When rock-salt strontium selenide (T/K = 600) is calculated with r2SCAN+rVV10, the median free path of the heat carriers is 19 nm, the v_median of heat-carrying phonons is 2.2 km/s and the κ-weighted median phonon relaxation time is 7.2 ps.
When Na2PdF4 in P21/c is calculated with r2SCAN+SOC, the undoped electrical conductivity over relaxation time at 900 K is 0.00069 ×10¹⁸ per Ω m s.
When Ba4Lu6O13 in Iba2 is calculated with r²SCAN, the electron Fröhlich coupling constant is 2.34, the polaron binding energy E_pol (electron) is 126 meV, the electron polaron mass is 0.79 m_e, the hole Fröhlich parameter α_h is 4.05, the polaron binding energy E_p (holes) is 227 meV and the average LO phonon energy is 52 meV.
When CdZn4Te5 in P3m1 (T/K = 300) is calculated with r2SCAN+rVV10, the intragrain lattice thermal conductivity along a for a grain size of 100 nm is 3.9 W m⁻¹ K⁻¹, the intragrain lattice thermal conductivity along b for a grain size of 100 nm is 3.9 W m⁻¹ K⁻¹ and the phonon thermal conductivity in the c direction inside one 100 nm grain is 1.6 W m⁻¹ K⁻¹.
When UO2(OH)2 (uranyl hydroxide) in Cmce is calculated with r2SCAN and r2SCAN+rVV10, the low-frequency dielectric constant is 9.
When KSmP2S6 in P2_1 is calculated with r²SCAN, the C11 is 47.6 GPa, the C12 is 16.9 GPa, the C13 is 12.9 GPa, the C22 is 43.4 GPa, the C23 is 14.9 GPa and the C33 is 28.2 GPa.
We ran r²SCAN on the P 2p XPS peak of NZP-type SrZr4(PO4)6 (reference: CoP, in space group 62) and found that its binding energy below the valence band edge is 130.91 eV, its XPS chemical shift is 1.41 eV, its initial-state BE shift is -1.33 eV and its final-state part of the XPS binding energy shift is 2.75 eV.
We ran HSE06+SOC on electron transport in KAgSe in P4/nmm and found that its peak relaxation-time-normalized power factor at 300 K is 1.8 ×10¹⁰ W/(m K² s), its peak relaxation-time-normalized power factor at 600 K is 5.0 ×10¹⁰ W/(m K² s) and its peak relaxation-time-normalized power factor at 900 K is 8.9 ×10¹⁰ W/(m K² s).